Calculations on a surface Hf atom (bonded to 6 O, and to O of the adsorbate; 1.8 Å below the adsorbate-free surface's top heavy atom; one of 2 alike) beside reacted hexafluoroacetylacetone (enol) (split into C5HF6O2 (on Hf) and H (on O)) on hydroxylated m-HfO2(-111) with terminal and bridging OH coverages of 2.3 and 2.3 nm⁻² (surface coverage 0.76 nm⁻²) with PBEsol ΔSCF on r²SCAN+rVV10 geometries (remark: its lab check passed, but had no case like this; its calibration, in a metal, may not carry over; other products may be lower; less sure for a transition metal in a compound) yield a binding energy Eb of the hafnium 4f7/2 level with respect to the vacuum level of the surface without adsorbates (calibrated to one measured line) of 21.11 eV.